Task: estimate the SevenNet-0 (machine-learned potential) result for AgRuF6 in P-31c, no. 163 (external pressure of 10 GPa).
Answer: volume 12 Å³ per atom

Q: What does MACE-MPA-0 (machine-learned potential) give for In4La3Ge2 in C2/m, no. 12?
A: The volume is 28 Å³ per atom.